Calculated properties

Formula; Symmetry; Case; Theory; Remark; Highest Γ-point phonon frequency [1/cm]
In2Ga6Se7S; P3m1; under biaxial strain of +0.5% in the (0001) plane; r2SCAN+D3(BJ); without LO-TO splitting; 316
HfPd; Cmcm; -; PBEsol; without LO-TO splitting; 180
Ba3RhO6; C2/m; -; r²SCAN; "not the ground state; without LO-TO splitting"; 675
Sn6STe5; P-3m1; -; MACE-MPA-0 (machine-learned potential); without LO-TO splitting; 178